Simulation summary

Q: What does r2SCAN give for AgZn2AlSe3S in Cm?
A: The formation energy is -0.82 eV per atom.

Q: What does PBEsol give for rhombohedral La3InS6 in R3?
A: The formation energy is -1.71 eV per atom.

Q: What does r2SCAN give for rhombohedral GeAs2STe3 in R3m (remark: doubtful: it includes the strain energy of another functional's geometry)?
A: The formation energy is -0.02 eV per atom.

Task: estimate the PBEsol result for Ag2GaO4 in I41/a.
Answer: formation energy -0.59 eV per atom

Q: What does mBEEF give for tetragonal Ti2Nb2Ru in I4/mmm?
A: The formation energy is -0.32 eV per atom.

Q: What does RPA@r2SCAN give for cubic AgPdP in F-43m?
A: The formation energy is 0.04 eV per atom.

Task: estimate the PBEsol result for cubic MgCd2Nd in Fm-3m.
Answer: formation energy -0.31 eV per atom

Q: What does HSE06 give for trigonal Pd2PtIn3 in P-3m1?
A: The formation energy is -0.69 eV per atom.